Formula, Symmetry, System, Theory, Remark, Result, experiment
CsCl-type cesium iodide, #221, -, optB88-vdW, -, direction-averaged hole mass mh (harmonic mean) 0.838 m₀, -
Ge3N4, P31c, "+2% biaxial strain in the (0001) plane, other dimensions held", DFT (r2SCAN), doubtful, direction-averaged hole mass mh (harmonic mean) 1.348 m₀, -
Li2BaTa2O7, #139, [110] axis strained uniaxially by -1.5%, DFT (r2SCAN), -, direction-averaged hole mass mh (harmonic mean) 1.397 m₀; ΔE vs. the undeformed cell 2.339 meV atom⁻¹; uniaxial stress σ (positive in tension) -3.983 GPa, -
ordered SnS1.5Se0.5, #8, -, r²SCAN+D3(BJ), -, direction-averaged hole mass mh (harmonic mean) 0.832 m₀, -
antimony telluride, #62, -, optB88-vdW, doubtful, direction-averaged hole mass mh (harmonic mean) 0.970 m₀, Sb2Te3 (R-3m): hole mass = 0.34 m_e (300 K)
lithium hexachloroniobate, #148, [0001] axis strained uniaxially by -0.8%, DFT (LDA), -, direction-averaged hole mass mh (harmonic mean) 0.983 m₀, -
tungsten dichloride dioxide, #26, [100] axis strained uniaxially by -1%, rev-vdW-DF2, doubtful, direction-averaged hole mass mh (harmonic mean) 1.694 m₀, -
alpha-LiH2N, #82, -, DFT (r2SCAN), -, direction-averaged hole mass mh (harmonic mean) 3.950 m₀, -
ordered Ge0.5Si2.5N4, #82, -, GFN1-xTB (tight binding), doubtful, direction-averaged hole mass mh (harmonic mean) 2.569 m₀, -
M'-YTaO4, P2/c, -, DFT (r2SCAN), -, direction-averaged hole mass mh (harmonic mean) 1.919 m₀, -
rock-salt strontium sulfide, -, at p = 3 GPa, DFT-PBEsol, -, direction-averaged hole mass mh (harmonic mean) 0.485 m₀, -
Ti2N2O, #36, -, DFT-PBEsol, doubtful, direction-averaged hole mass mh (harmonic mean) 1.935 m₀, -
HfZrTi2O8, #44, -, DFT-PBEsol, -, direction-averaged hole mass mh (harmonic mean) 2.142 m₀, -
In2AlGaO6, #146, -, GLLB-SC, -, direction-averaged hole mass mh (harmonic mean) 1.967 m₀, -
SnPtS4, -, sheet, DFT (r2SCAN), -, direction-averaged hole mass mh (harmonic mean) 0.475 m₀, -
SrZnH2F2, Cmmm, -, DFT-PBE, -, direction-averaged hole mass mh (harmonic mean) 0.416 m₀, -
MgSnSi2O7, #5, [001]–[010] shear strain: +3.38%, DFT-PBE, doubtful, direction-averaged hole mass mh (harmonic mean) 2.381 m₀, -
Ga3Al3NAs5, Pmm2, +0.8% biaxial strain in the (001) plane, DFT-PBE, -, direction-averaged hole mass mh (harmonic mean) 0.144 m₀; ΔE vs. the undeformed cell 0.978 meV atom⁻¹; average in-plane stress (σxx + σyy)/2 (tensile > 0) 0.922 GPa, -
Zn6SeTe5, #156, -, DFT (LDA), -, direction-averaged hole mass mh (harmonic mean) 0.194 m₀, -
ordered Sn0.5Si0.5O2, #3, -, DFT-PBEsol, -, direction-averaged hole mass mh (harmonic mean) 5.313 m₀, -
lithium metatitanate, #15, -1.6% isotropic strain within the (001) plane, DFT-PBE, doubtful, direction-averaged hole mass mh (harmonic mean) 1.173 m₀, -
YAlN2, #115, -, MS2, -, direction-averaged hole mass mh (harmonic mean) 1.221 m₀, -
Li3SI, #146, -, DFT-PBE, -, direction-averaged hole mass mh (harmonic mean) 0.767 m₀; G_Hill 15.73 GPa; polycrystalline Young's modulus (Hill) 39.20 GPa; elastic modulus C11 46.77 GPa; elastic modulus C12 13.17 GPa, -
ordered In1.5Ga0.5S3, #146, [11-20] axis strained uniaxially by -0.75%, DFT-PBE, doubtful: the gap is so narrow that the bands may be inverted, direction-averaged hole mass mh (harmonic mean) 0.679 m₀, -
MgZrO3, Pnma, -, DFT-PBEsol, -, direction-averaged hole mass mh (harmonic mean) 0.864 m₀, -
B1 zinc oxide, -, -, GLLB-SC, doubtful, direction-averaged hole mass mh (harmonic mean) 0.975 m₀, ZnO (P63mc): hole mass = 0.59 m_e (overall value)
Ga2SiO5, Pnma, -, PBE+D4, -, direction-averaged hole mass mh (harmonic mean) 3.619 m₀, -
GaB2N2P, Amm2, on the lattice of AlB2N2P, r²SCAN+rVV10, doubtful, direction-averaged hole mass mh (harmonic mean) 0.701 m₀, -
ScBiAl2O6, #146, -, mBJ, -, direction-averaged hole mass mh (harmonic mean) 1.797 m₀, -
6H-silicon carbide, #186, -, DFT-PBEsol, -, direction-averaged hole mass mh (harmonic mean) 0.624 m₀, "hole mass = 1 m_e (6H, single overall value)"
cesium lead iodide, #221, -, DFT-PBE, -, direction-averaged hole mass mh (harmonic mean) 0.153 m₀, -
CsReS4, #141, -, DFT-PBE, -, direction-averaged hole mass mh (harmonic mean) 1.154 m₀, -